Calculated properties

Formula & Space group & Case & Method & Remark & Substitution energy [eV] \\
\hline
intermetallic Ir$_{2}$Zn$_{2}$Ga & P4/mbm, No. 127 & In substitutional on Zn (InZn), site fraction 1/12 & DFT (PBEsol) & - & 0.23 \\
CdHg3ZnS5 & Cm & Ga substituting for Hg (site 3 of 3), 1 in 9 & DFT (PBEsol) & doubtful & -0.75 \\
CaSi2 & I41/amd & Ba substituting for Ca, 1 in 10 & r²SCAN+SOC & doubtful: it includes the strain energy of another functional's geometry & 0.39 \\
Cd5Zn2Se7 & R3m & Te substituting for Se (site 3 of 7), 1 in 21 & DFT (r2SCAN) & - & 0.34 \\
SiBi$_{4}$Te$_{7}$ & P$\bar{3}$m1, No. 164 & Sn substitutional on Bi (SnBi) (site 1 of 2), site fraction 1/16 & DFT (LDA) & - & 0.03 \\
Au2Sn2Sb & Cmc21 & Pb substituting for Sn (next to 3 Au and 1 Sb), 1 in 12 & DFT (PBEsol) & - & 0.23 \\
LaGa3 & P63/mmc & Pb substituting for Ga, 1 in 18 & rMS-RPBEl & doubtful: it includes the strain energy of another functional's geometry & 0.72 \\
BiSb$_{3}$S$_{6}$ & P2$_{1}$/m, No. 11 & Hg substitutional on Sb (HgSb) (site 1 of 3), site fraction 1/12 & DFT (r2SCAN) & - & 1.04 \\
B1 PbSe & - & Br substitutional on Se (BrSe), site fraction 1/16 & SG4 & doubtful: it includes the strain energy of another functional's geometry & 0.02 \\
magnesium aluminum selenide (MgAl$_{2}$Se$_{4}$) & - & Ge substitutional on Al (GeAl) in a sheet, site fraction 1/8 & DFT (r2SCAN) & - & 2.59 \\
Hg$_{5}$O$_{4}$Br$_{2}$ & Ibam, No. 72 & In substitutional on Hg (InHg) (site 1 of 3), site fraction 1/20 & DFT (PBEsol) & doubtful: two programs disagree under PBEsol & -2.35 \\
La3Al2 & P4/mbm & Ca substituting for La (6-fold site), 1 in 18 & DFT (PBEsol) & - & 0.24 \\
HInO$_{2}$ & P2$_{1}$3, No. 198 & Pb substitutional on In (PbIn), site fraction 1/8 & r²SCAN+rVV10 & - & 2.64 \\
ordered In$_{0.375}$Ga$_{0.625}$Sb & P3m1, No. 156 & Pb substitutional on Ga (PbGa) (site 1 of 5), site fraction 1/15 & r²SCAN+rVV10 & doubtful & 0.85 \\
intermetallic Ti$_{5}$Al$_{11}$ & P4mm, No. 99 & Zn substitutional on Al (ZnAl) (site 7 of 7), site fraction 1/22 & hybrid DFT (HSE06) & - & 0.45 \\
tantalum tungsten molybdenum nitride (Ta$_{2}$WMo$_{3}$N$_{4}$) & P4mm, No. 99 & C substitutional on N (CN) (site 2 of 4), site fraction 1/16 & DFT (r2SCAN) & - & 1.06 \\